First-principles data

Q: What does DFT-r2SCAN give for MgZn2S3 in Cmc2_1?
A: The average volume per atom is 20.5 Å3/atom.

Task: estimate the DFT-HSE06 result for the (010) surface of silver gallium telluride in P2_1/c (d_slab = 8.2 Å).
Answer: electron affinity (EA) 3.67 eV

Q: What does r²SCAN+SOC give for AuCu5Sn6 in R-3?
A: The near-Fermi-level density of states (DOS, window half-width ≈ 0.4 eV) is 0.316 states/eV per atom.

Q: What does DFT-HSE06 give for Sc4AsP2Se in P4/mmm?
A: The heat of formation is -1.74 eV/atom.

Task: estimate the DFT (LDA) result for Co substituting for Cu in CsCu4S3 in P4/mmm (1 in 16) (remark: doubtful: it includes the strain energy of another functional's geometry).
Answer: substitutional energy 0.34 eV

Q: What does DFT-HSE06 give for the (110) surface of Rb2NaRuF6 in Fm-3m (d_slab = 6.0 Å)?
A: The theoretical bandgap is 2.82 eV.

Task: estimate the DFT-r2SCAN result for Ni2AuAgSn4 in C2/m.
Answer: bulk modulus B0 100 GPa

Task: estimate the TM result for NiZnAl4 in Fddd.
Answer: near-Fermi-level density of states (DOS, window half-width ≈ 0.4 eV) 0.302 states/eV per atom

Q: What does DFT-r2SCAN give for Hf_Zr (12-fold site) in ordered Zr0.75Ti0.25Rh in P4/mmm (1 of 12 replaced)?
A: The near-Fermi-level density of states (DOS, window half-width ≈ 0.4 eV) is 0.945 states/eV per atom.

Task: estimate the DFT-PBEsol result for Mo_Ge (site 2 of 3) in CaGe2O5 in P-1 (1 of 12 replaced).
Answer: substitutional energy 0.13 eV

Task: estimate the DFT-HSE06 result for a neutral Si interstitial in Ge4SiC in I-4m2 (30-atom cell, from the pure elements) (remark: doubtful: it includes the strain energy of another functional's geometry).
Answer: E_form -0.22 eV

Q: What does PET-OMAD-S (machine-learned potential) give for the (100) surface of YIr3 in C2/m (d_slab = 12.9 Å)?
A: The surface energy per unit area is 2.05 J/m^2.